{"formula": "monoclinic CuCdGaS3", "sg": "Cm", "case": "(010)-oriented surface, outermost layer CuCdGaS3, subsurface CuCdGaS3, from the bulk band edges", "xc": "HSE", "ionization energy [eV]": 5.62}